## Sr2CO4 (space group P-3m1)
r2SCAN results
magnetic moment: 0.00 μB/atom

## K2ReMnH6 (space group Fm-3m)
r2SCAN results
magnetic moment: 0.00 μB/atom

## plumbous fluoride (space group P-62m)
r²SCANh results
magnetic moment: 0.00 μB/atom

## Tb4O4BrCl3 (space group P4mm)
PBE results
remark: 4f moments left out
magnetic moment: 0.00 μB/atom

## NaYB2C6 (space group P-6m2)
r2SCAN results
magnetic moment: 0.00 μB/atom

## niobium oxide trifluoride (space group I4)
r2SCAN results
magnetic moment: 0.00 μB/atom

## Ti2RePd (space group Fm-3m)
PBE results
magnetic moment: 0.00 μB/atom

## PdSbO4 (space group Cmmm)
r2SCAN results
magnetic moment: 0.00 μB/atom

## LaMg3 (space group Pm-3m)
r2SCAN results
magnetic moment: 0.00 μB/atom

## Mn3Fe2O4F4 (space group R3m)
r²SCAN+U results
magnetic moment: 1.15 μB/atom

## Hf6O9N2 (space group Cm)
PBE results
magnetic moment: 0.00 μB/atom

## K2CoI2Br2 (space group P-4)
r²SCAN+U results
remark: the magnetic order is undecided
magnetic moment: 0.43 μB/atom

## elpasolite K2NaCrF6
r²SCAN+U results
magnetic moment: 0.30 μB/atom

## AgMnO2 (space group C2/m)
r2SCAN results
magnetic moment: 0.00 μB/atom

## NaSiH3 (space group P63mc)
r2SCAN results
magnetic moment: 0.00 μB/atom

## Sr2CoO2Cl2 (space group I4/mmm)
PBE results
magnetic moment: 0.35 μB/atom

## TaV3O6 (space group R3)
r²SCAN+U results
magnetic moment: 0.20 μB/atom

## C8H10O2S2 (space group P1)
r²SCAN+D4 results
magnetic moment: 0.00 μB/atom

## orthorhombic BaNi2P4
r2SCAN results
magnetic moment: 0.00 μB/atom

## Bi2AuS2Cl3 (space group C2/m)
vdW-DF3-opt2 results
magnetic moment: 0.00 μB/atom

## CrBSe3 (space group P63/m)
PBE results
magnetic moment: 0.00 μB/atom

## RbMn3CrO8 (space group R3m)
r²SCAN+rVV10 results
magnetic moment: 0.00 μB/atom

## Cs2LaIO6 (space group Fm-3m)
PBE results
magnetic moment: 0.00 μB/atom

## CaCu4Sn (space group F-43m)
r2SCAN results
magnetic moment: 0.00 μB/atom

## SrAuIn3 (space group I4mm)
r2SCAN results
magnetic moment: 0.00 μB/atom

## Li4Cu2NiO5 (space group Pmmm)
r2SCAN results
magnetic moment: 0.00 μB/atom

## Ni2SiS4 (space group P4/nmm)
r²SCAN+rVV10 results
magnetic moment: 0.00 μB/atom

## Co2GeSiS6 (space group P42cm)
r2SCAN results
magnetic moment: 0.00 μB/atom

## CoZnAl2 (space group P42nm)
r2SCAN results
magnetic moment: 0.00 μB/atom

## RaVHO2 (space group C2/m)
r²SCAN+U+rVV10 results
magnetic moment: 0.00 μB/atom

## cadmium pyrosulfate (space group P1)
r²SCANh results
magnetic moment: 0.00 μB/atom

## Rh2Cu (space group P-3m1)
PBE results
magnetic moment: 0.00 μB/atom